DFT results

amorphous In-Zn oxide (In:Zn = 1:2), O atom (bonded to 1 In and 3 Zn at 1.94 to 2.18 Å), defect-free, quenched sample 6 by HSE06 on r²SCAN geometries (remark: such values missed their lab check; a learned potential made the glass) → quadrupole coupling C_Q of ¹⁷O 2.84 MHz
amorphous oxide of In and Ga in the atomic ratio 1:5, O atom (bonded to 2 In and 2 Ga at 1.91 to 2.41 Å), melt-quench model no. 4, without defects by HSE06 on r²SCAN geometries (remark: such values missed their lab check; a learned potential made the glass; the sign means little, as η is near 1) → quadrupole coupling C_Q of ¹⁷O -1.86 MHz
amorphous oxide with a metal composition of In:Ga:Zn = 1:4:1, O atom (bonded to 1 In and 2 Ga; 3.49 Å from the defect) (the lower in coupling of 2 such) at interstitial H (charge -1; as a hydroxyl; nearest metals Ga at 2.3 Å, Ga at 2.5 Å, Ga at 2.5 Å, Ga at 2.9 Å and In at 3.3 Å) by HSE06 on r²SCAN geometries (remark: such values missed their lab check; a learned potential made the glass; metals trap two of the electrons, and in HSE06 such forms are almost never as stable as charge +1; includes a lasting rearrangement of the glass) → quadrupole coupling C_Q of ¹⁷O 4.77 MHz
amorphous oxide of In and Zn in the atomic ratio 2:1, O atom (bonded to 3 In and 1 Zn at 1.94 to 2.33 Å), melt-quench model no. 3, without defects by r2SCAN (remark: such values missed their lab check; a learned potential made the glass; the sign means little, as η is near 1) → quadrupole coupling C_Q of ¹⁷O 2.11 MHz, field-gradient asymmetry η 0.97
amorphous oxide with a metal composition of In:Ga:Zn = 2:1:3, O atom (bonded to 1 In, 1 Ga and 1 Zn at 1.84 to 2.11 Å), melt-quench model no. 6, without defects by HSE06 on r²SCAN geometries (remark: such values missed their lab check; a learned potential made the glass) → quadrupole coupling C_Q of ¹⁷O -5.61 MHz
amorphous oxide of In and Ga in the atomic ratio 1:2, O atom (bonded to 3 Ga; 2.47 Å from the defect) at interstitial H (charge +1; as a hydroxyl; nearest metals Ga at 2.4 Å, In at 2.6 Å, Ga at 3.1 Å, Ga at 3.2 Å and In at 3.2 Å) by HSE06 on r²SCAN geometries (remark: such values missed their lab check; a learned potential made the glass; includes a lasting rearrangement of the glass) → quadrupole coupling C_Q of ¹⁷O 5.12 MHz
amorphous oxide with a metal composition of In:Ga:Zn = 2:1:2, O atom (bonded to 2 Ga and 1 Zn; 3.27 Å from the defect) at interstitial H (charge +1; as a hydroxyl; nearest metals In at 2.6 Å, Zn at 2.7 Å, In at 2.7 Å, Ga at 2.7 Å and In at 3.0 Å) by HSE06 on r²SCAN geometries (remark: such values missed their lab check; a learned potential made the glass) → quadrupole coupling C_Q of ¹⁷O 5.59 MHz
amorphous oxide with a metal composition of In:Ga:Zn = 1:1:4, O atom (bonded to 1 In and 3 Zn; 3.93 Å from the defect) at interstitial H (charge -1; as a hydroxyl; nearest metals Zn at 2.4 Å, Ga at 2.6 Å, Zn at 2.6 Å, Ga at 2.7 Å and Zn at 2.8 Å) by r2SCAN (remark: such values missed their lab check; a learned potential made the glass; the structure isn't a minimum in HSE06; it may ionize in a larger cell; metals trap two of the electrons, and in HSE06 such forms are almost never as stable as charge +1; includes a lasting rearrangement of the glass) → quadrupole coupling C_Q of ¹⁷O -2.04 MHz, field-gradient asymmetry η 0.78
amorphous In-Zn oxide (In:Zn = 5:1), O atom (bonded to 4 In at 2.11 to 2.46 Å), defect-free, quenched sample 4 by r2SCAN (remark: such values missed their lab check; a learned potential made the glass) → quadrupole coupling C_Q of ¹⁷O 3.41 MHz, field-gradient asymmetry η 0.38
amorphous oxide of In and Zn in the atomic ratio 1:5, O atom (bonded to 4 Zn; 3.94 Å from the defect) at an O vacancy (charge +2; the missing O was bonded to 4 Zn; nearest metals Zn at 1.7 Å, Zn at 2.4 Å, Zn at 2.7 Å, Zn at 2.9 Å and In at 3.1 Å) by r2SCAN (remark: such values missed their lab check; a learned potential made the glass; includes a lasting rearrangement of the glass) → quadrupole coupling C_Q of ¹⁷O -3.70 MHz, field-gradient asymmetry η 0.65
amorphous Ga-Zn oxide (Ga:Zn = 1:2), O atom (bonded to 1 Ga and 3 Zn; 3.21 Å from the defect) at interstitial H (charge +1; as a hydroxyl; nearest metals Zn at 2.2 Å, Ga at 2.5 Å, Zn at 2.5 Å, Zn at 2.9 Å and Ga at 3.0 Å) by LAK on r²SCAN geometries (remark: such values missed their lab check; a learned potential made the glass) → quadrupole coupling C_Q of ¹⁷O -3.26 MHz
amorphous oxide of Ga and Zn in the atomic ratio 2:1, O atom (bonded to 2 Ga and 1 Zn; 2.83 Å from the defect) at interstitial H (charge -1; as H on metal; nearest metals Ga at 1.6 Å, Ga at 2.7 Å, Zn at 3.0 Å, Zn at 3.0 Å and Ga at 3.1 Å) by HSE06 on r²SCAN geometries (remark: such values missed their lab check; a learned potential made the glass; usually not the lowest form at this charge) → quadrupole coupling C_Q of ¹⁷O 5.65 MHz
amorphous In-Ga-Zn oxide (In:Ga:Zn = 3:2:1), O atom (bonded to 2 In and 1 Ga; 3.78 Å from the defect) at an O vacancy holding two H (charge +2; as one H on metal and a hydroxyl; the missing O was bonded to 2 In and 2 Ga; nearest metals Ga at 1.7 Å, In at 2.3 Å, In at 2.4 Å, Ga at 2.6 Å and In at 3.5 Å) by HSE06 on r²SCAN geometries (remark: such values missed their lab check; a learned potential made the glass) → quadrupole coupling C_Q of ¹⁷O 5.89 MHz
amorphous Ga2O3, O atom (neighbours Ga at 1.75 Å (which has 4 O), Ga at 1.80 Å (4 O); 2.48 Å from the defect) at an O vacancy holding two H (charge 0; as two H on metals; the missing O was bonded to 3 Ga; nearest metals Ga at 1.9 Å, Ga at 2.2 Å, Ga at 2.6 Å, Ga at 2.7 Å and Ga at 2.9 Å) by LAK on r²SCAN geometries (remark: such values missed their lab check; a learned potential made the glass) → quadrupole coupling C_Q of ¹⁷O -6.25 MHz, field-gradient asymmetry η 0.76
amorphous In-Ga-Zn oxide (In:Ga:Zn = 1:2:1), O atom (bonded to 1 In and 2 Ga; 2.49 Å from the defect) at an O vacancy with one H 3.9 Å away (charge -1; as H on metal; the missing O was bonded to 1 In, 2 Ga and 1 Zn; the metals nearest to the vacant site are Ga at 1.8 Å, In at 2.0 Å, In at 2.2 Å, Zn at 2.5 Å and In at 3.2 Å) by LAK on r²SCAN geometries (remark: such values missed their lab check; a learned potential made the glass; the structure isn't a minimum in HSE06; metals trap two of the electrons, and in HSE06 such forms are almost never as stable as charge +1) → quadrupole coupling C_Q of ¹⁷O 4.76 MHz
a-InGaZnO4 cooled at a rate of 3 × 10¹² K/s, O atom (bonded to 1 In and 2 Ga; 3.63 Å from the defect) at an O vacancy with one H 2.4 Å away (charge -1; as H on metal; the missing O was bonded to 2 Ga and 1 Zn; the metals nearest to the vacant site are Zn at 1.4 Å, Ga at 1.4 Å, Ga at 2.0 Å, Zn at 3.4 Å and Zn at 3.7 Å) by LAK on r²SCAN geometries (remark: such values missed their lab check; a learned potential made the glass; it may ionize in a larger cell; metals trap two of the electrons, and in HSE06 such forms are almost never as stable as charge +1) → quadrupole coupling C_Q of ¹⁷O 4.97 MHz
amorphous In-Ga oxide (In:Ga = 2:1), O atom (bonded to 2 In and 1 Ga at 1.85 to 2.12 Å), defect-free, quenched sample 4 by r2SCAN (remark: such values missed their lab check; a learned potential made the glass) → quadrupole coupling C_Q of ¹⁷O 5.58 MHz, field-gradient asymmetry η 0.74
amorphous oxide with a metal composition of In:Ga:Zn = 5:1:3, O atom (bonded to 2 In and 2 Zn; 3.08 Å from the defect) at an O vacancy holding one H (charge -1; as H on metal; the missing O was bonded to 2 In, 1 Ga and 1 Zn; nearest metals Ga at 1.8 Å, In at 2.1 Å, In at 2.2 Å, Zn at 2.2 Å and In at 3.5 Å) by HSE06 on r²SCAN geometries (remark: such values missed their lab check; a learned potential made the glass; it may ionize in a larger cell; metals trap two of the electrons, and in HSE06 such forms are almost never as stable as charge +1) → quadrupole coupling C_Q of ¹⁷O 1.04 MHz
amorphous oxide with a metal composition of In:Ga:Zn = 3:1:1, O atom (bonded to 3 In and 1 Zn at 1.97 to 2.25 Å), melt-quench model no. 5, without defects by HSE06 on r²SCAN geometries (remark: such values missed their lab check; a learned potential made the glass) → quadrupole coupling C_Q of ¹⁷O 1.59 MHz
amorphous oxide with a metal composition of In:Ga:Zn = 1:3:6, O atom (neighbours Ga at 1.86 Å (which has 4 O), Zn at 1.99 Å (4 O), Zn at 2.02 Å (3 O), Zn at 2.03 Å (5 O); 2.54 Å from the defect) at an O vacancy holding one H (charge +1; as H on metal; the missing O was bonded to 1 In, 1 Ga and 2 Zn; nearest metals Zn at 1.9 Å, Zn at 2.0 Å, Ga at 2.4 Å, In at 2.4 Å and Zn at 2.9 Å) by HSE06 on r²SCAN geometries (remark: such values missed their lab check; a learned potential made the glass) → quadrupole coupling C_Q of ¹⁷O -1.92 MHz, field-gradient asymmetry η 0.85
amorphous oxide of Ga and Zn in the atomic ratio 5:1, O atom (bonded to 2 Ga; 3.99 Å from the defect) at an O vacancy (charge 0; the missing O was bonded to 3 Ga; nearest metals Ga at 1.5 Å, Ga at 1.5 Å, Ga at 2.0 Å, Ga at 3.2 Å and Zn at 3.3 Å) by HSE06 on r²SCAN geometries (remark: such values missed their lab check; a learned potential made the glass) → quadrupole coupling C_Q of ¹⁷O -5.79 MHz
amorphous oxide of In and Zn in the atomic ratio 1:1, O atom (bonded to 3 In and 1 Zn; 3.37 Å from the defect) at interstitial H (charge -1; as a hydroxyl; nearest metals In at 2.6 Å, In at 2.7 Å, In at 3.2 Å, In at 3.2 Å and In at 3.4 Å) by HSE06 on r²SCAN geometries (remark: such values missed their lab check; a learned potential made the glass; it may ionize in a larger cell; metals trap two of the electrons, and in HSE06 such forms are almost never as stable as charge +1) → quadrupole coupling C_Q of ¹⁷O -2.75 MHz
amorphous oxide with a metal composition of In:Ga:Zn = 2:3:1, O atom (bonded to 1 In and 2 Ga; 2.41 Å from the defect) at an O vacancy (charge +2; the missing O was bonded to 2 In and 2 Ga; nearest metals Ga at 2.1 Å, In at 2.3 Å, Ga at 2.4 Å, In at 2.7 Å and Ga at 3.3 Å) by HSE06 on r²SCAN geometries (remark: such values missed their lab check; a learned potential made the glass) → quadrupole coupling C_Q of ¹⁷O 5.30 MHz
amorphous oxide of Ga and Zn in the atomic ratio 1:1, O atom (bonded to 2 Ga and 1 Zn at 1.82 to 1.94 Å) (the lower in coupling of 2 such), melt-quench model no. 7, without defects by r2SCAN (remark: such values missed their lab check; a learned potential made the glass) → quadrupole coupling C_Q of ¹⁷O 4.07 MHz, field-gradient asymmetry η 0.49